HSE gives the (11-20) surface of Ni<sub>3</sub>AuInBi (P3m1) (slab thickness = 4.4 Å) a work function of 4.37 eV.